AgIn3Sb2Te2 (space group P-4m2), temperature: 300, mass of: Ag, mass: 63.5; Boltzmann equation in r²SCAN+rVV10, with Ag's mass set to 63.5 (remark: without scattering by electrons); r2SCAN lattice thermal conductivity κ_lat in the b direction at 300 K from the Boltzmann transport equation with one element's mass altered 3.71 W m-1 K-1; r²SCAN Boltzmann transport lattice thermal conductivity κ_lat along c at 300 K with an artificial mass for one element 2.34 W m-1 K-1
zinc-blende thallium phosphide, temperature: 300, mass of: P, mass: 204.4; Boltzmann equation in r²SCAN, with P's mass set to 204.4 (remark: without scattering by electrons; metallic, and in good metals electrons carry most of the heat; the lattice part leaves out scattering by electrons, so may be too high); r2SCAN lattice thermal conductivity κ_lat in the b direction at 300 K from the Boltzmann transport equation with one element's mass altered 9.48 W m-1 K-1; r²SCAN Boltzmann transport lattice thermal conductivity κ_lat along c at 300 K with an artificial mass for one element 9.48 W m-1 K-1
Cd3MnTe4 (space group I-42m), temperature: 300, mass of: Mn, mass: 112.4; Boltzmann equation in r²SCAN, with Mn's mass set to 112.4 (remark: without scattering by spins); r2SCAN lattice thermal conductivity κ_lat in the b direction at 300 K from the Boltzmann transport equation with one element's mass altered 5.37 W m-1 K-1; r²SCAN Boltzmann transport lattice thermal conductivity κ_lat along c at 300 K with an artificial mass for one element 5.15 W m-1 K-1
HfMoSb4 (space group Cm), temperature: 300, mass of: Hf, mass: 96.0; Boltzmann equation in r²SCAN, with Hf's mass set to 96 (remark: without scattering by electrons); r2SCAN lattice thermal conductivity κ_lat in the b direction at 300 K from the Boltzmann transport equation with one element's mass altered 7.02 W m-1 K-1; r²SCAN Boltzmann transport lattice thermal conductivity κ_lat along c at 300 K with an artificial mass for one element 7.67 W m-1 K-1